crystal, space group, case, theory, remark, result
monoclinic ordered Pt2Ge0.2Si0.8, C2/m, -, r²SCAN, -, electronic density of states near the Fermi level (within about 0.4 eV) 0.250 states/eV per atom
monoclinic Cs2KNaAu2As2, Pm, -, r²SCAN, -, heat of formation -0.57 eV per atom
Sc2ZnAl3, P63/mmc, "Cu substituting for Zn, 1 in 6", HSE, -, substitution energy -0.14 eV
cubic Yb-Pt compound YbPt3, Pm-3m, "Co_Pt center, substitution level 1/24", GGA-PBEsol, doubtful: the reference from which the result counts may be unsound, substitution energy 0.89 eV
monoclinic Ca-Zn compound Ca3Zn4, C2/m, "In_Zn center (8-fold site), substitution level 1/20", SG4, -, electronic density of states near the Fermi level (within about 0.4 eV) 0.672 states/eV per atom
rhombohedral In3GaAsSb3, R3m, "(11-20) facet, d_slab = 11.2 Å", r2SCAN+D3(BJ), doubtful: it includes the strain energy of another functional's geometry, E_surf 0.57 J/m2
orthorhombic Fe-Pd-Ni compound Fe2Pd3Ni7, Cmmm, -, EAM (force field), -, bulk elastic modulus 149 GPa
monoclinic Ag4SiGeS6, P21, -, GGA-PBEsol, doubtful: the cell and its end members may not have kept one structure, enthalpy of mixing ΔH_mix from the P21/c end members Ag2SiS3 and Ag2GeS3 1.104 meV/atom
rhombohedral W-Co-Ni compound W2Co3Ni3, R32, "(10-10) facet, d_slab = 3.9 Å", r2SCAN+rVV10, -, electronic density of states near the Fermi level (within about 0.2 eV) 0.827 states/eV per atom; degree of spin polarisation around EF -19.90 %; maximum atom-resolved spin moment 1.846 μ_B
tetragonal Ta3Nb4N7 (tantalum niobium nitride), I4/mmm, -, PET-OMAD-S (machine-learned potential), -, C44 94.09 GPa; νH 0.307
tetragonal Ag-Cu-Sn compound AgCuSn, I4/mmm, "(100) facet, d_slab = 8.2 Å", r²SCAN, doubtful: it includes the strain energy of another functional's geometry, E_surf 0.83 J/m2
rhombohedral SrCaNI, R-3m, "(11-20) facet, d_slab = 3.9 Å", HSE, -, ⟨dNN⟩ 2.554 Å; slab thickness between the outermost nuclei 3.001 Å; closest atom–atom distance 2.228 Å
In5N2P3, Cm, "(010) surface, 7.8 Å film", optB88-vdW, -, electron affinity 4.42 eV
tetragonal Ta-Ir-Ru-Al compound Ta3Ir3RuAl, I4/mmm, -, GGA-PBEsol, -, electronic density of states near the Fermi level (within about 0.4 eV) 0.702 states/eV per atom
rhombohedral Zr2GaN (zirconium gallium nitride), R3m, -, DFT-LDA, -, electronic density of states near the Fermi level (within about 0.4 eV) 0.388 states/eV per atom
tetragonal Nb-Pd compound NbPd, P4/mmm, "(101) facet, d_slab = 13.8 Å", r²SCAN, -, electronic density of states near the Fermi level (within about 0.2 eV) 0.879 states/eV per atom